bare a-InGaZnO4, surface Ga atom (bonded to 3 O, and to C of the adsorbate; 1.9 Å below the adsorbate-free surface's top heavy atom) beside intact adsorbed hexafluorobutadiene, surface coverage 0.86 nm⁻²
functional: r²SCAN on r²SCAN+rVV10 geometries
remark: one small patch, and a learned potential made the glass; a bond of the surface opens
Bader charge of Ga (ground state): 1.66 e
Bader charge of Ga (with the core hole, counting its charge): 1.99 e

gaseous SnCl3(NiPr2), name: trichloro(diisopropylamido)tin
functional: ωB97X-D3(BJ)
zero-point energy: 5.450 eV

IrAl [Pm-3m], vacancies created by randomly removing Al atoms, Al-site fraction 6%, overall site fraction 2.8/100
functional: DFT-PBEsol
typical distance from Al to the nearest Al: 2.95 Å
typical distance from Al to the nearest Ir: 2.55 Å
typical distance from Ir to the nearest Ir: 2.96 Å

amorphous mixed oxide of indium, gallium and zinc in the atomic proportions 3:1:2, In atom (bonded to 6 O; to 5 O without the defect; 3.42 Å from the defect) at interstitial H (charge -1; as a hydroxyl; nearest metals Ga at 2.3 Å, In at 2.7 Å, In at 2.7 Å, Zn at 3.1 Å and In at 3.2 Å)
functional: DFT (r2SCAN)
remark: not checked against measurements; a learned potential made the glass; metals trap two of the electrons, and in HSE06 such forms are almost never as stable as charge +1; includes a lasting rearrangement of the glass; without the cell's charged background, about 0.2 eV higher per unit of positive charge; with the core hole its sign may differ
initial-state In 1s binding-energy shift (relative to its element's mean in the defect-free film): -0.62 eV
initial-state In 1s binding-energy shift (relative to the same atom without the defect): -0.55 eV